## S3Se3TaY (space group Pm)
r2SCAN+D3(BJ) results
energy of mixing ΔE_mix (reference states: YTaS6 and YTaSe6, both in space group Pm): 20.07 meV/atom